DFT results

Be2SnSiP4 [I-4]; HSE06; computed band gap: 1.64 eV
tetragonal Ga2CuAsSe2 [I-4m2]; r²SCAN+rVV10; computed band gap: 0.19 eV